Computed values

1. amorphous Ga-Zn oxide (Ga:Zn = 1:1), Ga atom (bonded to 4 O; 1.98 Å from the defect) at an O vacancy (charge +2; the missing O was bonded to 2 Ga and 1 Zn; nearest metals Ga at 1.7 Å, Ga at 2.0 Å, Zn at 2.3 Å, Ga at 2.6 Å and Ga at 2.7 Å): DFT (r2SCAN) (remark: not checked against measurements; a learned potential made the glass; without the cell's charged background, about 0.2 eV higher per unit of positive charge; with the core hole its sign may differ) initial-state Ga 1s core-level shift (CLS) from the mean Ga binding energy in the defect-free film 0.74 eV, initial-state gallium 1s core-electron binding energy minus that of the same atom without the defect 0.52 eV
2. a-InGaZnO (In:Ga:Zn = 1:4:1), Ga atom (bonded to 4 O; 3.98 Å from the defect) at an O vacancy holding one H (charge +1; as H on metal; the missing O was bonded to 1 In and 2 Ga; nearest metals Ga at 2.0 Å, In at 2.1 Å, Ga at 2.2 Å, Ga at 3.1 Å and In at 3.6 Å): DFT (r2SCAN) (remark: not checked against measurements; a learned potential made the glass; without the cell's charged background, about 0.2 eV higher per unit of positive charge; with the core hole its sign may differ) initial-state Ga 1s core-level shift (CLS) from the mean Ga binding energy in the defect-free film -0.29 eV, initial-state gallium 1s core-electron binding energy minus that of the same atom without the defect -0.09 eV
3. amorphous Ga-Zn oxide (Ga:Zn = 2:1), Ga atom (with a share of the trapped electrons; neighbours O at 1.85, 1.85 and 2.19 Å; nearest metal Zn at 2.39 Å; 2.82 Å from the defect) at interstitial H (charge -1; as a hydroxyl; nearest metals Ga at 2.5 Å, Zn at 2.5 Å, Ga at 2.5 Å, Ga at 2.7 Å and Ga at 2.8 Å): DFT (r2SCAN) (remark: not checked against measurements; a learned potential made the glass; metals trap two of the electrons; without the cell's charged background, about 0.2 eV higher per unit of positive charge; with the core hole its sign may differ) initial-state Ga 1s core-level shift (CLS) from the mean Ga binding energy in the defect-free film 0.05 eV, initial-state gallium 1s core-electron binding energy minus that of the same atom without the defect -0.10 eV